Crystal; Space group; System; Theory; Remark; Result
tetragonal Ba₂PtH₄; I4/mmm, tetragonal; with the lattice vectors of Sr₂PtH₄; DFT-PBEsol; doubtful: two programs disagree under PBEsol; "mean electronic dielectric constant ε_∞ 8.580; n_avg (long-wavelength limit, mean over directions) 2.929; extraordinary minus ordinary refractive index -0.173"
TiPtS3Te; P3m1; -; rVV10; -; lowest Γ-point phonon frequency excluding acoustic modes (imaginary reported as negative) 33.09 cm^-1